- Sr2CoZnO2Se2 in Cm, neutral O interstitial, 32-atom cell: DFT (PBEsol) total spin magnetic moment of the cell 0.000 μB, largest on-site spin moment 1.968 μB
- tetragonal tungstic oxide in P4/ncc, Rh incorporated on the W sublattice, Rh doping level: 25%: rVV10 (remark: doubtful: the moment doesn't fit the electron count, so bands are partly filled on this k-mesh) total spin magnetic moment of the cell 2.05 μB, largest on-site spin moment 0.813 μB